First-principles data

Crystal; Space group; Method; Intensity reflection coefficient at 450 nm [%]; Intensity reflection coefficient at 550 nm [%]; Intensity reflection coefficient at 633 nm [%]; Intensity reflection coefficient at 650 nm [%]
orthorhombic B6 Nb5; Cmmm; r²SCAN; 47; 51; 53; 54
Hf6MoIr5; Cmmm; r²SCAN; 46; 49; 49; 49
orthorhombic Cu1 La6 Zn5; Immm; r²SCAN; 63; 62; 57; 57
orthorhombic Mg1 Pt1 Zn3; Cmcm; r²SCAN; 63; 71; 71; 72
monoclinic Ag2 Ga6 In1; C2/m; r²SCAN; 82; 82; 80; 80
Y2Cu2SnGe; P3m1; r²SCAN; 49; 59; 61; 60
SrCaRhP; Amm2; r²SCAN; 45; 42; 46; 46
orthorhombic Ca6 In5 Sn1; Cmmm; r²SCAN; 55; 59; 68; 69